NbW₂Mo [No. 71], (010) surface plane, d_slab = 9.0 Å / DFT-PBEsol / surface energy: 3.21 J/m2
YbHg₃ [No. 194], (0001) surface plane, d_slab = 9.9 Å / MACE-MPA-0 (machine-learned potential) / surface energy: 0.48 J/m2
NbTi₂C₃ [No. 164], (101̄0) surface plane, d_slab = 10.7 Å / r2SCAN+SOC / surface energy: 3.81 J/m2
SrPtIn₄ [No. 63], (110) surface plane, d_slab = 13.2 Å / r2SCAN+SOC (remark: doubtful: it includes the strain energy of another functional's geometry) / surface energy: 0.83 J/m2
Pt₂Ga₂Al [No. 164], (112̄0) surface plane, d_slab = 12.7 Å / r2SCAN+SOC (remark: doubtful: it includes the strain energy of another functional's geometry) / surface energy: 1.28 J/m2
NaCuBrI [No. 156], (112̄0) surface plane, d_slab = 10.8 Å / BEEF-vdW (remark: doubtful: it includes the strain energy of another functional's geometry) / surface energy: 0.14 J/m2
MnSn [No. 191], (101̄1) surface plane, d_slab = 7.4 Å / hybrid DFT (HSE06) (remark: doubtful: it includes the strain energy of another functional's geometry) / surface energy: 0.63 J/m2
Cs₂AgRhF₆ [No. 225], (110) surface plane, d_slab = 9.3 Å / DFT (r2SCAN) / surface energy: 0.44 J/m2
Ta₂WAl [No. 123], (110) surface plane, d_slab = 7.0 Å / DFT (r2SCAN) / surface energy: 2.44 J/m2
Nb₂MoGa₂ [No. 127], (101) surface plane, d_slab = 7.8 Å / PET-MAD-S 1.6 (machine-learned potential) / surface energy: 2.50 J/m2
Mg4Cu5Zn [P4/mmm], (110) surface, 8.7 Å film / DFT (r2SCAN) / surface energy: 1.08 J/m2
Lu₂Te₃ [No. 70], (001) surface plane, d_slab = 18.9 Å / r2SCAN+rVV10 / surface energy: 0.55 J/m2
ordered NbNiGe₀.₅Si₀.₅ [No. 26], (010) surface plane, d_slab = 7.1 Å / DFT-PBEsol / surface energy: 2.55 J/m2
ordered Cd₀.₂Hg₀.₆Zn₀.₂Te [No. 160], (112̄0) surface plane, d_slab = 9.1 Å / r2SCAN+D3(BJ) (remark: doubtful: it includes the strain energy of another functional's geometry) / surface energy: 0.28 J/m2
TaCrN [No. 157], (101̄0) surface plane, d_slab = 17.5 Å / DFT (LDA) (remark: doubtful: it includes the strain energy of another functional's geometry) / surface energy: 3.11 J/m2
Ag₂H₂F₅ [No. 71], (100) surface plane, d_slab = 3.5 Å / PET-OMAD-S (machine-learned potential) / surface energy: 0.29 J/m2